First-principles data

Q: What does r2SCAN give for Nb4FeRu5 [C2/m, monoclinic]?
A: The average atomic basin volume of niobium from Bader analysis is 12.9 Å3, the average atomic basin volume of iron from Bader analysis is 13.1 Å3 and the average atomic basin volume of ruthenium from Bader analysis is 17.5 Å3.

Task: estimate the r²SCAN+U result for Cd2Ga3CrO8 [R-3m, rhombohedral].
Answer: average atomic basin volume of cadmium from Bader analysis 16.2 Å3, average atomic basin volume of gallium from Bader analysis 7.3 Å3, average atomic basin volume of chromium from Bader analysis 8.1 Å3 and average atomic basin volume of oxygen from Bader analysis 12.2 Å3

Task: estimate the r2SCAN result for Zr5RuRh2 [Pbam].
Answer: average atomic basin volume of zirconium from Bader analysis 15.6 Å3, average atomic basin volume of ruthenium from Bader analysis 23.4 Å3 and average atomic basin volume of rhodium from Bader analysis 24.1 Å3

Task: estimate the r²SCAN+rVV10 result for Fr2NaAmCl6 [Fm-3m].
Answer: average atomic basin volume of francium from Bader analysis 43.1 Å3, average atomic basin volume of sodium from Bader analysis 8.6 Å3, average atomic basin volume of americium from Bader analysis 19.2 Å3 and average atomic basin volume of chlorine from Bader analysis 33.7 Å3

Task: estimate the r2SCAN result for Nb2MoB6 [P6/mmm, hexagonal].
Answer: average atomic basin volume of niobium from Bader analysis 11.3 Å3, average atomic basin volume of molybdenum from Bader analysis 12.1 Å3 and average atomic basin volume of boron from Bader analysis 7.8 Å3

Task: estimate the r2SCAN result for Zr4PS5 [C2/m, monoclinic].
Answer: average atomic basin volume of zirconium from Bader analysis 13.0 Å3, average atomic basin volume of phosphorus from Bader analysis 22.9 Å3 and average atomic basin volume of sulfur from Bader analysis 27.4 Å3

Q: What does r2SCAN give for Sr2CuUS5 [Cmc21]?
A: The average atomic basin volume of strontium from Bader analysis is 18.9 Å3, the average atomic basin volume of copper from Bader analysis is 13.3 Å3, the average atomic basin volume of uranium from Bader analysis is 18.4 Å3 and the average atomic basin volume of sulfur from Bader analysis is 28.6 Å3.

Q: What does r2SCAN give for YMg4Pd5 [P4/mmm, tetragonal]?
A: The average atomic basin volume of yttrium from Bader analysis is 14.8 Å3, the average atomic basin volume of magnesium from Bader analysis is 5.7 Å3 and the average atomic basin volume of palladium from Bader analysis is 26.2 Å3.

Q: What does r2SCAN give for Y5Ge3 [P63/mcm, hexagonal]?
A: The average atomic basin volume of yttrium from Bader analysis is 18.5 Å3 and the average atomic basin volume of germanium from Bader analysis is 34.9 Å3.

Task: estimate the r²SCAN+rVV10 result for K3CrPu3S8 [R-3m].
Answer: average atomic basin volume of potassium from Bader analysis 21.4 Å3, average atomic basin volume of chromium from Bader analysis 10.5 Å3, average atomic basin volume of plutonium from Bader analysis 20.0 Å3 and average atomic basin volume of sulfur from Bader analysis 31.5 Å3

Q: What does r2SCAN give for FeNi5Pd2 [I4/mmm, tetragonal]?
A: The average atomic basin volume of iron from Bader analysis is 10.3 Å3, the average atomic basin volume of nickel from Bader analysis is 11.1 Å3 and the average atomic basin volume of palladium from Bader analysis is 14.6 Å3.

Task: estimate the r2SCAN result for Sc2Mn2Ge2C [C2/m, monoclinic].
Answer: average atomic basin volume of scandium from Bader analysis 11.0 Å3, average atomic basin volume of manganese from Bader analysis 12.5 Å3, average atomic basin volume of germanium from Bader analysis 22.6 Å3 and average atomic basin volume of carbon from Bader analysis 14.5 Å3

Q: What does r²SCAN+rVV10 give for Ga2AlTe3 [C2/m, monoclinic]?
A: The average atomic basin volume of gallium from Bader analysis is 18.9 Å3, the average atomic basin volume of aluminum from Bader analysis is 11.5 Å3 and the average atomic basin volume of tellurium from Bader analysis is 44.0 Å3.

Q: What does r²SCAN+rVV10 give for La4SbAs2 [Cmcm, orthorhombic]?
A: The average atomic basin volume of lanthanum from Bader analysis is 27.2 Å3, the average atomic basin volume of antimony from Bader analysis is 47.3 Å3 and the average atomic basin volume of arsenic from Bader analysis is 35.6 Å3.

Task: estimate the r2SCAN result for NiRu3P2 [Pmc21, orthorhombic].
Answer: average atomic basin volume of nickel from Bader analysis 10.5 Å3, average atomic basin volume of ruthenium from Bader analysis 13.6 Å3 and average atomic basin volume of phosphorus from Bader analysis 12.1 Å3

Task: estimate the r2SCAN result for Ti2CrGe2 [P4/mbm].
Answer: average atomic basin volume of titanium from Bader analysis 11.2 Å3, average atomic basin volume of chromium from Bader analysis 14.6 Å3 and average atomic basin volume of germanium from Bader analysis 20.3 Å3

Task: estimate the r²SCAN+rVV10 result for ordered NbSe0.5S1.5 [R-3m, rhombohedral].
Answer: average atomic basin volume of niobium from Bader analysis 12.4 Å3, average atomic basin volume of selenium from Bader analysis 26.7 Å3 and average atomic basin volume of sulfur from Bader analysis 24.1 Å3

Task: estimate the r2SCAN result for CaZn2(OH)6·2H2O [P21/c, monoclinic].
Answer: average atomic basin volume of calcium from Bader analysis 12.0 Å3, average atomic basin volume of zinc from Bader analysis 11.6 Å3, average atomic basin volume of oxygen from Bader analysis 17.2 Å3 and average atomic basin volume of hydrogen from Bader analysis 2.0 Å3

Task: estimate the r²SCAN+rVV10 result for C10H14Cl2F5N3Ti [C2/c].
Answer: average atomic basin volume of nitrogen from Bader analysis 12.8 Å3, average atomic basin volume of hydrogen from Bader analysis 6.0 Å3, average atomic basin volume of titanium from Bader analysis 9.0 Å3, average atomic basin volume of carbon from Bader analysis 8.1 Å3, average atomic basin volume of chlorine from Bader analysis 32.9 Å3 and average atomic basin volume of fluorine from Bader analysis 15.7 Å3

Q: What does r²SCAN+U give for CaFe2O(BO3)2 [R32]?
A: The average atomic basin volume of calcium from Bader analysis is 12.2 Å3, the average atomic basin volume of iron from Bader analysis is 10.1 Å3, the average atomic basin volume of boron from Bader analysis is 1.7 Å3 and the average atomic basin volume of oxygen from Bader analysis is 17.2 Å3.

Q: What does r²SCAN+U give for K3Ca2NpO6 [C2/m]?
A: The average atomic basin volume of potassium from Bader analysis is 18.7 Å3, the average atomic basin volume of calcium from Bader analysis is 12.1 Å3, the average atomic basin volume of neptunium from Bader analysis is 15.4 Å3 and the average atomic basin volume of oxygen from Bader analysis is 16.2 Å3.

Task: estimate the r2SCAN result for Zr2Fe7 [C2/m, monoclinic].
Answer: average atomic basin volume of zirconium from Bader analysis 14.0 Å3 and average atomic basin volume of iron from Bader analysis 14.0 Å3

Task: estimate the r2SCAN result for CsNb4Cl11 [Pmma, orthorhombic].
Answer: average atomic basin volume of cesium from Bader analysis 38.3 Å3, average atomic basin volume of niobium from Bader analysis 13.4 Å3 and average atomic basin volume of chlorine from Bader analysis 27.2 Å3

Task: estimate the r2SCAN result for CaHfTaIr2 [I-4m2, tetragonal].
Answer: average atomic basin volume of calcium from Bader analysis 14.0 Å3, average atomic basin volume of hafnium from Bader analysis 14.8 Å3, average atomic basin volume of tantalum from Bader analysis 17.2 Å3 and average atomic basin volume of iridium from Bader analysis 30.0 Å3